Simulation summary

DD-PBE0 on HSE06 geometries predicts that Cr substituting for In (CrIn) in cubic indium sesquioxide (charge +2, spin 1/2, on the In site with 6 O at a mean 2.19 Å, about C2 symmetry, nucleus: In with 5 O at 2.14 to 2.17 Å, 3.47 Å from the atom with the most spin, mean of 2 alike) (remark: the isotropic part lacks core polarization) has an A_iso(¹¹⁵In) of 37.8 MHz and a ¹¹⁵In dipolar hyperfine coupling T (A∥ = A_iso + 2T) of 1.19 MHz.